{"formula": "MnIrGe₂", "sg": "C2/m", "case": "iridium-193 Mössbauer spectra", "xc": "r²SCAN", "Ir quadrupole splitting [mm/s]": 1.69, "EFG tensor eigenvalue Vzz for Ir [×10²¹ V/m²]": 9.48, "Ir quadrupolar asymmetry parameter ηQ": 0.99}
{"formula": "BaIr₂GeAs", "sg": "I4mm", "case": "iridium-193 Mössbauer spectra", "xc": "r²SCAN", "Ir quadrupole splitting [mm/s]": 1.48, "EFG tensor eigenvalue Vzz for Ir [×10²¹ V/m²]": 9.57, "Ir quadrupolar asymmetry parameter ηQ": 0.17}
{"formula": "Cu₂AuAlSe₄", "sg": "I4̄2m", "case": "gold-197 Mössbauer spectra", "xc": "r²SCAN", "Au quadrupole splitting [mm/s]": 0.39, "EFG tensor eigenvalue Vzz for Au [×10²¹ V/m²]": 3.66, "Au quadrupolar asymmetry parameter ηQ": 0.00}
{"formula": "La₆Ir₂PtN", "sg": "P2₁/c", "case": "iridium-193 Mössbauer spectra", "xc": "r²SCAN", "Ir quadrupole splitting [mm/s]": 3.87, "EFG tensor eigenvalue Vzz for Ir [×10²¹ V/m²]": 24.7, "Ir quadrupolar asymmetry parameter ηQ": 0.31}